Simulation summary

According to PBEsol, Hg3Zn3TeS2Se3 (P31m, trigonal) (remark: doubtful: it includes the strain energy of another functional's geometry) has an energy of formation of -0.37 eV per atom.

At the SevenNet-0 (machine-learned potential) level, La3Ti2N3O4 (I-4m2, tetragonal) shows an energy of formation of -2.54 eV per atom.

According to LDA, Ge2Pb3C3Sn2 (R3m, rhombohedral) has an energy of formation of 0.96 eV per atom.

According to PBEsol, CsRbTl2Cl6 (F-43m) has an energy of formation of -1.34 eV per atom.

According to MACE-MPA-0 (machine-learned potential), HgZn3O4 (P3m1) has an energy of formation of -1.22 eV per atom.

According to PET-OMAD-S (machine-learned potential), Hf5Al2C3 (R-3m, rhombohedral) has an energy of formation of -0.79 eV per atom.

At the PW91 level, MoRu2Al (Fm-3m, cubic) shows an energy of formation of -0.31 eV per atom.

According to SevenNet-l3i5 (machine-learned potential), ZrGe2SiO8 (P2/m, monoclinic) has an energy of formation of -2.14 eV per atom.

At the PBE+U level, CsRbMnO2 (P2_12_12_1, orthorhombic) shows an energy of formation of -1.51 eV per atom.

At the PET-OMat-S (machine-learned potential) level, Ni6SiTe2 (I4mm, tetragonal) shows an energy of formation of -0.28 eV per atom.

According to PBE+D3(BJ), ZrTiS2Se2 (P-3m1, trigonal) has an energy of formation of -1.33 eV per atom.

According to PBEsol, InCuNiSn (F-43m, cubic) has an energy of formation of 0.32 eV per atom.